ScCuTe2 (space group P3m1) by PET-OMat-S+D3(BJ) (machine-learned potential) → cell volume per atom 25 A^3/atom
Mo1 N5 W4 (space group P-6m2, no. 187) by SevenNet-0 (machine-learned potential) → cell volume per atom 10 A^3/atom